First-principles data

Q: What does LDA give for a two-dimensional (2D) nanosheet of NbNBr (bilayer, 180° twist, Br on top of N) (remark: doubtful)?
A: The E_vac − E_F is 5.1 eV.

Q: What does PBE+D3(BJ) give for a two-dimensional (2D) nanosheet of ScSbSe2Te (bilayer, 0° twist, Te atop Sb) (remark: doubtful)?
A: The E_vac − E_F is 3.9 eV.

Q: What does LDA give for a sheet of TaS2 (two layers, parallel, S over Ta)?
A: The E_vac − E_F is 6.1 eV.

Q: What does PBE+D3 give for a two-dimensional (2D) nanosheet of BeSiCS (2L, parallel orientation, S eclipsing S) (remark: doubtful)?
A: The E_vac − E_F is 4.9 eV.

Task: estimate the LDA result for a sheet of ZnIn2S4 (two layers, parallel, S over S) (remark: doubtful).
Answer: E_vac − E_F 7.1 eV

Q: What does LDA give for a two-dimensional (2D) nanosheet of SiTe2 (bilayer, 0° twist, Te over deeper-lying Te)?
A: The E_vac − E_F is 4.9 eV.

Q: What does SCAN give for a sheet of BSb (two layers, turned 180°, Sb over Sb) (remark: doubtful)?
A: The E_vac − E_F is 4.4 eV.

Q: What does rVV10 give for a sheet of ScGe2SbS5 (two layers, turned 180°, S over a deeper S) (remark: doubtful)?
A: The E_vac − E_F is 6.7 eV.